With rSCAN, we obtain for Be2Ti (space group Fd-3m) (at 9 GPa) a total magnetic moment per atom of 0.41 μ_B/atom.
With DFT (PBE), we obtain for cubic LuIn₃ (space group Pm3̄m) (remark: doubtful) an avg. Fermi velocity v_F of 7.649 10⁵ m/s.